Task: estimate the PBEsol+D3(BJ) result for AuNa3O (Pm-3m) (under biaxial strain of +2% in the (001) plane).
Answer: E(ε) − E(0) 3.918 meV/atom and average of the two in-plane principal stresses (tension taken as positive) 1.722 GPa

Q: What does PET-OMAD-S (machine-learned potential) give for ordered Mg0.8Hg0.2Se0.2Te0.8 (Imm2)?
A: The shear modulus (VRH average) is 10.16 GPa, the polycrystalline Young's modulus (Hill) is 27.86 GPa, the frequency of the highest optical mode at Γ in the computed cell is 275.7 cm-1, the ν (Hill average) is 0.372, the longitudinal wave velocity of the polycrystalline aggregate is 3.298 km/s and the v_t (polycrystal) is 1.490 km/s.

Q: What does PBEsol+DMFT give for Ni5V (F-43m)?
A: The largest persistent d-electron local moment in the paramagnet is 0.251 μB, the highest instantaneous on-site magnetic moment of the d electrons is 2.015 μB and the quasiparticle mass enhancement factor m*/m_b is 1.641.

Q: What does DFT-HSE06 give for γ-CuTi (P4/nmm) (under biaxial strain of +1.2% in the (100) plane)?
A: The min. optical phonon freq. at Γ (imag. as negative) is 179.3 cm-1.

Q: What does r2SCAN+D3(BJ) give for TiHf2Te6 (P-3m1) (remark: without LO-TO splitting)?
A: The highest phonon wavenumber at q = 0 (without LO–TO splitting) is 254 cm-1.

Task: estimate the HISS result for VHfSi2O7 (C2) (at a pressure of 1.5 GPa).
Answer: largest atomic spin magnetic moment 2.453 μB

Q: What does PET-OMat-S (machine-learned potential) give for ordered Ag2TiSTe1.5Se0.5 (P1)?
A: The shear modulus (VRH average) is 9.49 GPa, the polycrystalline Young's modulus (Hill) is 26.35 GPa, the ν (Hill average) is 0.388, the longitudinal wave velocity of the polycrystalline aggregate is 3.132 km/s, the v_t (polycrystal) is 1.340 km/s and the Debye temperature from elastic constants is 149.2 K.

Q: What does HSE06+D3(BJ) give for MoW2S6 (Cm) (under biaxial strain of +2.4% in the (001) plane)?
A: The computed E_gap is 1.4 eV.

Q: What does vdW-DF give for Cu2Nb (I4/mmm) (remark: doubtful)?
A: The mean Fermi speed is 4.712 10⁵ m/s.

Q: What does SevenNet-l3i5 (machine-learned potential) give for Hg2SSe (I41/amd) (at 2 GPa)?
A: The min. optical phonon freq. at Γ (imag. as negative) is 33.78 cm-1.

Task: estimate the DD-RSH-CAM result for Sc2Ca3O6 (I4/mmm).
Answer: computed E_gap 6.0 eV

Q: What does r2SCAN+D3(BJ) give for Cu2TeBr6 (R-3) (uniaxial strain ε = -1.2% along [1-100])?
A: The E(ε) − E(0) is 0.423 meV/atom and the σ_uniaxial (tensile > 0) is -0.407 GPa.

Q: What does MACE-MPA-0 (machine-learned potential) give for AgLa2Si (Fm-3m)?
A: The enthalpy of formation is -0.4 eV atom⁻¹.

Q: What does r2SCAN+D3(BJ) give for SnTiZrS6 (P3m1) (uniaxial strain ε = +1% along [11-20]) (remark: without LO-TO splitting)?
A: The highest phonon wavenumber at q = 0 (without LO–TO splitting) is 372 cm-1.

Task: estimate the DFT-PBEsol result for Mg2BaP2O8 (P-3).
Answer: static k value 9

Task: estimate the DFT-HSE06 result for Ba4PI4Br (C2/m) (+1.6% (100) biaxial strain, out-of-plane dimension fixed).
Answer: computed E_gap 2.5 eV